crystal & space group & system & theory & remark & result \\
\hline
diamond-cubic Ge & Fd-3m & Al on Ge's site next to Sb on Ge's site, at the measured lattice, charge 0, atom: Ge with 1 Al at 2.43 Å and 3 Ge at 2.44 Å, 2.4 Å from the defect & PBEsol ΔSCF on r²SCAN geometries & such values missed their lab check; one k-point can split like atoms by about 0.3 eV & binding-energy shift of the Ge 2p photoemission peak from its position in the defect-free material -0.34 eV \\
GeO$_{2}$/Ge(001) stack & - & Ge atom (bonded to 4 Ge at 2.45 to 2.50 Å; 3.2 Å from the defect's centre; 2.0 Å into the Ge from the interface) at interstitial H (charge +1; 4.1 Å into the Ge from the interface) in a stack & HSE06 ΔSCF & atoms' shifts narrowly missed their lab check; one small model of the interface & change in the same atom's Ge 2p binding energy on introducing the defect 0.33 eV \\
SiO2 on relaxed Si0.75Ge0.25(001) & - & Ge atom (bonded to 2 Si at 2.40 to 2.45 Å and 1 Ge at 2.48 Å; 0.0 Å from the defect's centre; 1.0 Å into the Si0.75Ge0.25 from the interface) at a Ge dangling bond (backed by two Si and one Ge) (charge -1; 1.0 Å into the Si0.75Ge0.25 from the interface) in a stack & r²SCAN ΔSCF on HSE06 geometries & atoms' shifts narrowly missed their lab check; one small model of the interface; the alloy is an ordered stand-in & change in the same atom's Ge 2p binding energy on introducing the defect -1.33 eV \\